Computed values

JBW zeolite SiO2, fluorine incorporated on the oxygen sublattice (FO) (site 2 of 4), 1 in 24 | r2SCAN | M_tot per cell: 1 μ_B